When DyCuP2 in I-4m2 is calculated with HSE06 hybrid DFT, the computed bandgap is 0.00 eV. We ran r2SCAN meta-GGA on CuLaGe2 in R-3m (remark: without LO-TO splitting) and found that its highest optical phonon frequency at Γ is 197 cm-1.